Relaxed structures from a DFT study of the aqueous cleavage of the Si-N bond of SiF3-N(SiH3)2 (a cluster model of silicon nitride) by HF2⁻; 2 further explicit waters

They can include metastable forms and fragments. Learned potentials proposed many of the starting structures.

The reactants' complex (5 F, 11 H, 1 N, 2 O and 3 Si atoms, charge -1, singlet), relaxed in B3LYP-D4 in a continuum of water:
22
pbc="F F F"
F 0.833 1.611 2.037
Si 1.695 0.355 1.572
F 2.054 -0.323 2.985
F 3.105 0.868 1.044
N 0.944 -0.816 0.629
Si 1.14 -1.003 -1.118
Si -0.084 -2.041 1.387
F -1.004 2.373 -0.728
F 1.209 1.769 -0.641
O -2.177 1.363 -2.928
O -2.382 0.757 0.924
H 0.035 -0.393 -1.884
H 2.459 -0.516 -1.563
H 1.073 -2.472 -1.34
H -0.583 -1.513 2.674
H 0.675 -3.293 1.618
H -1.211 -2.318 0.467
H 0.175 2.06 -0.681
H -1.736 1.733 -2.129
H -1.771 0.49 -3.04
H -2.575 -0.032 0.398
H -1.874 1.341 0.315

The products' complex (5 F, 11 H, 1 N, 2 O and 3 Si atoms, charge -1, singlet), relaxed in B3LYP-D4 in a continuum of water:
22
pbc="F F F"
F -1.131 1.494 0.489
Si -1.738 1.594 -1.082
F -0.357 0.761 -1.642
F -2.422 1.469 -2.621
N 1.352 -0.293 0.465
Si 2.618 -1.23 -0.267
Si 1.406 0.494 2.016
F -3.157 2.295 -0.499
F -1.032 3.083 -1.388
O -2.537 -0.12 -0.729
O -1.072 -1.845 0.572
H 3.74 -0.404 -0.791
H 2.046 -1.998 -1.399
H 3.167 -2.159 0.75
H 2.558 -0.088 2.75
H 1.607 1.96 1.899
H 0.175 0.246 2.804
H -0.174 -1.433 0.589
H -1.969 -0.806 -0.242
H -0.962 -2.673 0.079
H -2.884 -0.551 -1.527
H 0.768 0.202 -0.225

An intermediate (5 F, 11 H, 1 N, 2 O and 3 Si atoms, charge -1, singlet), relaxed in B3LYP-D4 in a continuum of water:
22
pbc="F F F"
F -2.392 -0.076 0.308
Si -0.712 -0.108 0.08
F -0.927 0.25 -1.503
F 0.991 -0.017 -0.179
N -0.58 -1.729 0.677
Si 0.999 -2.469 0.847
Si -2.04 -2.596 1.109
F -0.576 1.207 1.067
F 1.749 2.431 -3.651
O 2.021 2.302 -1.234
O 0.196 3.783 0.158
H 1.691 -2.66 -0.451
H 0.798 -3.813 1.441
H 1.886 -1.712 1.764
H -1.64 -3.968 1.51
H -2.753 -1.991 2.26
H -2.981 -2.729 -0.03
H -0.226 3 0.559
H 1.847 2.372 -2.65
H 1.751 1.419 -0.905
H 1.393 2.924 -0.783
H -0.494 4.18 -0.396

An intermediate (5 F, 11 H, 1 N, 2 O and 3 Si atoms, charge -1, singlet), relaxed in B3LYP-D4 in a continuum of water:
22
pbc="F F F"
F 1.337 1.625 0.485
Si -0.345 1.589 0.494
F -0.474 3.263 0.604
F -0.374 1.437 2.186
N -0.205 -0.434 0.445
Si -1.661 -1.258 -0.216
Si 0.391 -1.138 1.992
F -2.033 1.398 0.433
F 1.464 1.08 -2.747
O 1.911 -1.234 -1.409
O -0.302 1.617 -1.279
H -2.721 -1.265 0.809
H -2.088 -0.619 -1.474
H -1.259 -2.658 -0.498
H 1.6 -0.437 2.455
H 0.746 -2.547 1.685
H -0.698 -1.14 2.987
H 0.558 -0.635 -0.238
H 1.886 -0.422 -1.962
H 2.763 -1.198 -0.95
H 0.664 1.337 -2.08
H -1.161 1.637 -1.721

An intermediate (5 F, 11 H, 1 N, 2 O and 3 Si atoms, charge -1, singlet), relaxed in B3LYP-D4 in a continuum of water:
22
pbc="F F F"
F -2.396 0.538 -0.293
Si -0.889 0.631 0.464
F -1.615 0.218 1.937
F -1.035 2.281 0.733
N 0.766 0.409 1.164
Si 2.149 0.796 0.203
Si 0.907 -0.072 2.818
F -1.959 -2.088 -2.31
F -0.191 0.888 -1.101
O -0.866 -1.343 0.049
O -1.296 -0.016 -3.339
H 3.365 0.703 1.056
H 2.368 -0.137 -0.935
H 2.127 2.178 -0.346
H 2.352 -0.203 3.152
H 0.293 -1.396 3.104
H 0.342 0.905 3.788
H -0.85 0.425 -2.576
H -1.302 -1.645 -0.784
H 0.031 -1.713 0.049
H -1.686 -1.232 -2.811
H -0.614 -0.129 -4.021

An intermediate (5 F, 11 H, 1 N, 2 O and 3 Si atoms, charge -1, singlet), relaxed in B3LYP-D4 in a continuum of water:
22
pbc="F F F"
F -2.022 0.152 -1.252
Si -0.377 -0.06 -0.873
F -0.137 -0.941 -2.312
F 1.295 -0.116 -0.533
N -0.712 -1.53 0.154
Si 0.57 -2.189 1.089
Si -2.302 -2.182 0.168
F -0.577 1.036 0.477
F -0.04 1.416 -1.843
O 1.712 3.023 -1.124
O 1.338 2.629 1.293
H 1.681 -2.773 0.286
H 0.042 -3.304 1.926
H 1.185 -1.22 2.039
H -2.81 -2.551 -1.182
H -2.31 -3.438 0.97
H -3.326 -1.295 0.789
H 2.071 2.152 1.715
H 0.998 2.376 -1.485
H 1.455 3.927 -1.379
H 1.638 2.933 -0.059
H 0.627 1.955 1.136

An intermediate (5 F, 11 H, 1 N, 2 O and 3 Si atoms, charge -1, singlet), relaxed in B3LYP-D4 in a continuum of water:
22
pbc="F F F"
F 0.3 -2.336 -1.274
Si 0.914 -1.512 0.078
F -0.583 -1.744 0.878
F 2.35 -1.187 -0.768
N 0.149 0.161 -0.716
Si -1.259 -0.117 -1.805
Si 1.403 1.249 -1.421
F 1.447 -0.569 1.374
F 1.544 -2.921 0.737
O -1.594 -0.272 2.911
O -0.957 1.9 1.345
H -0.759 -0.536 -3.129
H -2.201 -1.084 -1.221
H -1.935 1.196 -1.944
H 1.916 0.671 -2.676
H 2.456 1.529 -0.43
H 0.699 2.516 -1.742
H -1.182 1.206 2.01
H -1.054 -0.379 3.708
H -1.195 -0.88 2.251
H -0.229 0.707 0.092
H -0.23 2.402 1.743
